Calculations on Zr3SiO8 (I-42m) with r2SCAN meta-GGA (remark: signs depend on the cell's orientation) yield a clamped-ion electro-optic coefficient r41 of -0.73 pm/V and a clamped-ion electro-optic coefficient r63 of -0.69 pm/V.
With HSE06 with spin–orbit coupling, we obtain for lead diselenide (PbSe2) (I4/mcm) a thermopower S (undoped, a direction, 300 K) of -69 μV K⁻¹, a thermopower S (undoped, a direction, 600 K) of -64 μV K⁻¹, a thermopower S (undoped, a direction, 900 K) of -42 μV K⁻¹, an intrinsic c-axis thermopower at 300 K of -1 μV K⁻¹, an intrinsic c-axis thermopower at 600 K of -26 μV K⁻¹ and an intrinsic c-axis thermopower at 900 K of -53 μV K⁻¹.
Calculations on Ce3CdAlS7 (P63) (T/K = 300) with r2SCAN meta-GGA yield a lattice thermal conductivity along the a axis within a single 100 nm grain of 0.87 W/(m K), a lattice thermal conductivity along the b axis within a single 100 nm grain of 0.87 W/(m K) and a κL ∥ c (within one 100 nm grain) of 1.2 W/(m K).
With r2SCAN meta-GGA, we obtain for Ba2Cu2O3 (C2/m) an E_above_hull of 41 meV atom⁻¹, an E_coh of 4.75 eV atom⁻¹ and a density ρ of 5.05 g/cc.